[PET-OMat-S (machine-learned potential)] Zr5SnN6 (C2/m): heat of formation = -1.31 eV per atom
[SevenNet-l3i5 (machine-learned potential)] trigonal ZrSiC2 (P3m1, #156): heat of formation = -0.02 eV per atom
[PET-OMAD-S (machine-learned potential)] InGaNAs (P3m1): heat of formation = 0.16 eV per atom
[LDA] rock-salt SnTe (Fm-3m, #225): heat of formation = -0.30 eV per atom [experiment: formation enthalpy -61.3 kJ/mol (298 K)]
[LDA] trigonal ZrS2 (P-3m1, #164): heat of formation = -1.77 eV per atom [experiment: formation enthalpy -577.39 kJ/mol (α, 298 K)]
[PBEsol] CuIn2Sn2 (C2/c): heat of formation = -0.02 eV per atom
[MACE-MPA-0 (machine-learned potential)] PbCdSSe (P4/mmm): heat of formation = -0.49 eV per atom
[r2SCAN] orthorhombic Li8TiGeO8 (Amm2, #38) (remark: doubtful: it includes the strain energy of another functional's geometry): heat of formation = -2.33 eV per atom
[PBE] Ca2CdGe (Fmmm): heat of formation = -0.47 eV per atom
[PET-OMat-S (machine-learned potential)] LaCu2Si (R-3m): heat of formation = -0.39 eV per atom
[PBEsol] tetragonal AgV2Sb3 (P-4m2, #115): heat of formation = 0.04 eV per atom
[PBEsol] rhombohedral NiFeO3 (R32, #155) (remark: doubtful: it includes the strain energy of another functional's geometry): heat of formation = -1.11 eV per atom
[MACE-MPA-0+D3(BJ) (machine-learned potential)] TaNb3N4 (Pmm2): heat of formation = -1.11 eV per atom
[LDA] InBAsSb (Pmm2) (remark: doubtful: it includes the strain energy of another functional's geometry): heat of formation = 0.33 eV per atom
[SevenNet-l3i5 (machine-learned potential)] YScIn2N4 (P1): heat of formation = -0.77 eV per atom
[PET-MAD-S 1.6 (machine-learned potential)] rhombohedral K6NbSbSe8 (R3, #146): heat of formation = -1.19 eV per atom